Computed values

Task: estimate the PBEsol result for the band of the antisymmetric deformation of CH3 bonded to N (mixed with the antisymmetric deformation of CH3 bonded to C; the lower in wavenumber of 2 such; one mode per cell) at the reacting site after the step Si-H* + Hf(NEtMe)4 → Si-NEtMe* + HfH(NEtMe)3 on 2×1-reconstructed (100) face of silicon with one hydrogen atom chemisorbed on every dimer atom (cell covering 1.2 square nanometres) (remark: not checked against measurements; the product may have lower forms).
Answer: infrared intensity (per cell, field normal to the surface) 0.9 km/mol

Q: What does r2SCAN+rVV10 give for the band of the symmetric N-H stretch of NH2 bonded to Si (4 modes per cell) at the reacting site after the step N-H* + HfCl4 → N-HfCl3* + HCl on NH2-functionalized (101) face of α-cristobalite SiO2 (4.9 groups/nm²) (cell covering 1.6 square nanometres) (remark: not checked against measurements; one of several forms of this termination; the product may have lower forms)?
A: The infrared intensity (per cell, field normal to the surface) is 18 km/mol.

Task: estimate the PBEsol result for the band of the bend of OH bonded to two Al and Hf (the higher in wavenumber of 2 such; 2 modes per cell) at the reacting site before the step O-HfCl3* + H2O → O-HfCl2(OH)* + HCl (earlier: HfCl4 binds at O-H and loses Cl as HCl) on hydroxylated (0001) surface of α-Al2O3 at a bridging OH coverage of 15.3 nm⁻² (cell covering 1.4 square nanometres) (remark: not checked against measurements).
Answer: infrared intensity (per cell, field normal to the surface) 72 km/mol

Q: What does rev-vdW-DF2 give for the band of the bend of CH bonded to two C and Hf (mixed with the C-C stretch of CH bonded to two C and Hf; the 3rd highest in wavenumber of 5 such; 6 modes per cell) at the reacting site after the step N-H* + Hf(MeCp)2Me(OMe) → N-Hf(MeCp)2(OMe)* + CH4 on β-Si3N4(0001) with 6.0 NH2 and 6.0 NH per nm² (1.5 nm² cell) (remark: not checked against measurements; the product may have lower forms)?
A: The infrared intensity (per cell, field normal to the surface) is 30 km/mol.